{"compound": "the reaction Rh(acac)(CO)* → Rh(CO)* + acac* on Al/Rh-terminated RhAl(110)", "system": "acac: acetylacetonate", "method": "optB88-vdW//rev-vdW-DF2", "remark": "this method puts whole depositions too far uphill", "reaction energy relative to isolated adsorbed species, without coadsorbate interactions [eV]": 0.27}
{"compound": "BH(a) → B(a) + H(a) on the Rh(111) surface predosed with fluorine to a coverage of 13.9 atoms/nm²", "system": "slab cell with a surface area of 1.01 nm²", "method": "r²SCAN+rVV10//rev-vdW-DF2", "remark": "not checked against measurements; an adsorbed state may be short-lived; an adsorbed atom has sunk below the surface; the slab's lower magnetic state isn't used", "reaction energy relative to isolated adsorbed species, without coadsorbate interactions [eV]": 1.65}
{"compound": "Ir_Ta substitutional defect in amorphous Ta50Si20N30", "system": "mean value over the sites sampled", "method": "DFT-r2SCAN", "remark": "not checked against measurements; a learned potential made the glass; sites were chosen for an easy hop of the host's atom", "defect-pair binding energy with a neighbouring V_Ta (positive: attractive, negative: repulsive) [eV]": 0.11, "Em into a neighbouring V_Ta [eV]": 1.09, "activation energy of the vacancy hop relative to that of Ta itself (difference in barriers minus vacancy binding) [eV]": -0.79}
{"compound": "corundum (alumina)", "system": "Fe replacing Al (Fe_Al), spin magnetic moments of 3 and 2 μB in charge states +2 and +1, respectively", "method": "DFT-HSE06", "remark": "such barriers missed their lab check, and real ones can be far lower", "Eb,p (classical, CC diagram, q = +1 before capture) [eV]": 0.02, "hole capture barrier from Marcus theory (initial charge state +1) [eV]": 0.03}
{"compound": "tetragonal P4mm BaTiO3(001) ferroelectric capacitor with Fe(001) electrodes under short-circuit boundary conditions", "system": "17 cation planes thick, ending in BaO, bcc Fe strained to fit the film, abrupt single-domain model, at the interface that the polarization points toward", "method": "r²SCAN+rVV10", "remark": "not checked against measurements", "interlayer spacing between the last cation layer of the film and the first electrode layer [angstrom]": 2.47, "buckling Δz of the first electrode plane [angstrom]": 0.52, "area-normalized Bader charge of the adjacent half-electrode [e/nm²]": 0.93, "mean magnetic moment in the electrode's first plane [μB]": 2.96, "mean O Bader charge (outermost O sites of the film) [e]": -1.33, "height of the film's outermost O atom relative to its last cation plane [angstrom]": 0.20}
{"compound": "Ru(0001)-(2×2)-O (0.25 ML, hcp sites)", "system": "reaction BuSH → SBu* + H* (by S-H scission, with the H going to the surface's O; BuSH = butanethiol), in-plane cell area 1.01 nm²", "method": "optB88-vdW//r²SCAN+rVV10", "remark": "r2SCAN+rVV10 missed its lab check on barriers", "activation energy from the adsorbed state [eV]": 0.54, "saddle-point energy relative to the isolated reactants [eV]": -1.21}
{"compound": "isolated Sc⁰–Ir⁰ atom pair", "system": "lowest electronic state found, relative to the separated-atom limit", "method": "scalar-relativistic Hartree-Fock", "remark": "not checked against measurements", "E_int at R = 0.3 Å [eV]": 9135.4, "E_int at R = 0.35 Å [eV]": 6120.3, "E_int at R = 0.4 Å [eV]": 4200.8, "E_int at R = 0.45 Å [eV]": 2951.2, "E_int at R = 0.5 Å [eV]": 2126.7, "E_int at R = 0.6 Å [eV]": 1177.7}
{"compound": "OH-terminated amorphous SiO2 (4.1 OH nm⁻²)", "system": "reaction Ru(PhEt)(Et-chd) → Ru(PhEt)* + Et-chd (Ru(PhEt)(Et-chd) = (1-ethyl-1,4-cyclohexadiene)(ethylbenzene)ruthenium) at a full inhibitor layer of trimethoxy(propyl)silane (bound by Si(nPr)(OMe)3 + H* → SiC5H13O2* + CH4O; 2.8 per nm²), in-plane cell area 1.45 nm²", "method": "rev-vdW-DF2//r²SCAN+rVV10", "remark": "not checked against measurements; crowded by its periodic images; from a constrained structure, not a true saddle; one patch of a glass that a learned potential made; the slab has a lower form", "activation energy from the adsorbed state [eV]": 6.28}